Crystal & Theory & Shortest bond from adsorbate Br to surface Ta [Å] \\
\hline
atomic Br adsorbed on N-terminated ε-TaN(10-11) & rev-vdW-DF2 & 2.62 \\